Calculated properties

compound & symmetry & case & functional & remark & result & experimental value \\
\hline
ScY$_{2}$N$_{3}$ & P-3m1, #164 & - & MS2 & doubtful: the gap is so narrow that the bands may be inverted & hole eff. mass (directional harmonic avg.) 0.376 m_e & - \\
B$_{3}$NP$_{2}$ & Imm2, #44 & +3% biaxial strain parallel to (100), zero out-of-plane strain & GGA-PBE & - & hole eff. mass (directional harmonic avg.) 0.299 m_e & - \\
KCuZrS$_{3}$ & Cmcm, #63 & - & LAK & doubtful & hole eff. mass (directional harmonic avg.) 0.667 m_e & - \\
ordered PbS$_{0.25}$Se$_{0.5}$Te$_{0.25}$ & C2/m, #12 & - & GGA-PBEsol & doubtful & hole eff. mass (directional harmonic avg.) 0.110 m_e & - \\
Cs$_{2}$LiVS$_{4}$ & Fddd, #70 & uniaxial [010] strain of +2.4% & GLLB-SC & - & hole eff. mass (directional harmonic avg.) 2.712 m_e & - \\
TaNbO$_{5}$ & P2/m, #10 & - & GLLB-SC & doubtful & hole eff. mass (directional harmonic avg.) 5.969 m_e & - \\
ordered Mg$_{0.4}$Cd$_{0.2}$Zn$_{0.4}$O & R3m, #160 & uniaxial [11-20] strain of -2% & LDA & - & hole eff. mass (directional harmonic avg.) 0.900 m_e & - \\
SrCaTi2O6 & Cmcm & -1% biaxial strain in the (001) plane & GGA-PBEsol & - & hole eff. mass (directional harmonic avg.) 1.500 m_e; strain energy 2.601 meV per atom; mean in-plane stress σ$_{∥}$ (positive = tensile) -3.554 GPa & - \\
GeC & P3m1 & -1.5% biaxial strain in the (0001) plane & GFN1-xTB (tight binding) & - & hole eff. mass (directional harmonic avg.) 0.592 m_e; strain energy 6.900 meV per atom; mean in-plane stress σ$_{∥}$ (positive = tensile) -6.088 GPa & - \\
Mg$_{4}$As$_{2}$O$_{9}$ & P-3, #147 & P-3-type order, 67% pairs of dissimilar atoms & r²SCAN & - & hole eff. mass (directional harmonic avg.) 2.445 m_e & - \\
ordered In$_{0.5}$GaAl$_{0.5}$O$_{3}$ & R3, #146 & biaxially strained by -1.5% in the (0001) plane & GGA-PBE & doubtful & hole eff. mass (directional harmonic avg.) 1.462 m_e & - \\
cubic strontium stannate & - & - & GGA-PBEsol & doubtful & hole eff. mass (directional harmonic avg.) 0.972 m_e & - \\
ordered Sr$_{0.5}$Ca$_{0.5}$SnO$_{3}$ & Fm-3m, #225 & under an applied pressure of 5 GPa & GGA-PBEsol & doubtful & hole eff. mass (directional harmonic avg.) 0.981 m_e & - \\
In2GaP3 & I-4m2 & - & rVV10 & - & hole eff. mass (directional harmonic avg.) 0.141 m_e & - \\
In$_{2}$GaYN$_{4}$ & Pm, #6 & under an applied pressure of 3 GPa & r²SCAN & - & hole eff. mass (directional harmonic avg.) 1.833 m_e & - \\
Na2GeO3 & Cmc21 & - & GGA-PBEsol & - & hole eff. mass (directional harmonic avg.) 3.312 m_e & - \\
Ba4CdO5 & I4/mmm & - & WC & - & hole eff. mass (directional harmonic avg.) 1.076 m_e & - \\
cinnabar mercury telluride & - & - & PBE+D3(BJ)-ATM+SOC & - & hole eff. mass (directional harmonic avg.) 0.923 m_e & HgTe (F-43m): hole mass 0.5 m_e (density-of-states) \\
WMoS3Se & Cm & +1.5% biaxial strain in the (100) plane & r²SCAN+rVV10 & - & hole eff. mass (directional harmonic avg.) 0.691 m_e & - \\
cubic BaSnO3 & Pm-3m & -0.5% uniaxial strain along [001] & GGA-PBE & doubtful & hole eff. mass (directional harmonic avg.) 1.014 m_e & - \\
PbSi$_{2}$N$_{4}$ & Pm, #6 & - & GFN1-xTB (tight binding) & doubtful & hole eff. mass (directional harmonic avg.) 2.929 m_e & - \\
Y$_{3}$In$_{2}$Al$_{2}$GaN$_{8}$ & Cm, #8 & uniaxial [100] strain of +2.4%, laterally clamped & LDA & - & hole eff. mass (directional harmonic avg.) 1.226 m_e & - \\
MoO3 & - & sheet, +1.5% biaxial strain in its plane & GGA-PBE & - & hole eff. mass (directional harmonic avg.) 1.292 m_e; strain energy 2.663 meV per atom; mean in-plane stress (σ$_{xx}$ + σ$_{yy}$)/2 (negative in compression) 1.797 N/m & - \\
Na$_{4}$ZrCO$_{6}$ & C2, #5 & biaxially strained by +3% in the (010) plane & GGA-PBE & doubtful & hole eff. mass (directional harmonic avg.) 6.022 m_e & - \\
gray selenium (Se) & - & biaxially strained by +2.4% in the (0001) plane & LDA & - & hole eff. mass (directional harmonic avg.) 0.262 m_e; strain energy 3.599 meV per atom; mean in-plane stress σ$_{∥}$ (positive = tensile) 0.976 GPa & unstrained Se (trigonal, P3121): hole mass 1.4 m_e (density-of-states) \\
RuFe$_{3}$C$_{4}$ & R3, #146 & -2.25% biaxial strain parallel to (11-20), zero out-of-plane strain & LDA & doubtful: the gap is so narrow that the bands may be inverted & hole eff. mass (directional harmonic avg.) 2.631 m_e & - \\
HfSi$_{4}$C$_{5}$ & P3m1, #156 & - & GFN1-xTB (tight binding) & doubtful & hole eff. mass (directional harmonic avg.) 2.001 m_e & - \\
PTO & Pm-3m, #221 & with the lattice vectors of PbZrO$_{3}$ & GGA-PBE & doubtful & hole eff. mass (directional harmonic avg.) 1.793 m_e & - \\
ordered Ba$_{0.5}$Ca$_{0.5}$SnO$_{3}$ & Amm2, #38 & - & r²SCAN & doubtful & hole eff. mass (directional harmonic avg.) 1.372 m_e & - \\
ordered AlP$_{0.2}$As$_{0.8}$ & R3m, #160 & with the lattice vectors of Ga$_{5}$PAs$_{4}$ & r²SCAN+D3(BJ) & - & hole eff. mass (directional harmonic avg.) 0.309 m_e & - \\
MgCd2ZnS4 & P3m1 & +1.6% uniaxial strain along [11-20], other dimensions held & GGA-PBEsol & - & hole eff. mass (directional harmonic avg.) 0.496 m_e; strain energy 1.311 meV per atom; uniaxial stress (tension positive) 1.389 GPa & - \\
pyrite-type magnesium ditelluride & - & - & LDA & doubtful & hole eff. mass (directional harmonic avg.) 0.429 m_e & - \\